Simulation summary

Crystal	Case	Functional	Remark	Isotropic Sn-119 hyperfine coupling of the atom with the most spin (charge state -1) [MHz]
Sn on Si's site near the interface of Si4O5N2 on Si(001)	1.2 Å into the amorphous Si4O5N2 from interface 2, at a site bonded to 1 N + 3 O	HSE06 hybrid DFT	one site in one model; this method missed its lab check	-12790.1